{"compound": "RbNa2H2F", "space_group": "I4/mmm", "method": "r2SCAN meta-GGA", "theoretical density [g/cm^3]": 2.336, "⟨d_NN⟩ [Å]": 2.395, "unit-cell edge length a [Å]": 3.763, "unit-cell parameter c [Å]": 15.31, "⟨d⟩ from the Na site to its 6 NNs [Å]": 2.593}
{"compound": "KCs2F3", "space_group": "I4/mmm", "method": "HSE06 hybrid DFT", "theoretical density [g/cm^3]": 3.028, "⟨d_NN⟩ [Å]": 2.896, "unit-cell parameter c [Å]": 18.32, "⟨d⟩ from the Cs site to its 5 NNs [Å]": 2.816}
{"compound": "Ti6Ga2O", "space_group": "Fm-3m", "method": "DFT (PBEsol)", "theoretical density [g/cm^3]": 5.682, "⟨d_NN⟩ [Å]": 2.247, "unit-cell edge length a [Å]": 8.028, "⟨d⟩ from the O site to its 6 NNs [Å]": 2.078}
{"compound": "LuScO2S", "space_group": "P4mm", "method": "r2SCAN meta-GGA", "theoretical density [g/cm^3]": 5.691, "⟨d_NN⟩ [Å]": 2.168, "unit-cell edge length a [Å]": 3.772, "unit-cell parameter c [Å]": 5.823, "⟨d⟩ from the Lu site to its 4 NNs [Å]": 2.243}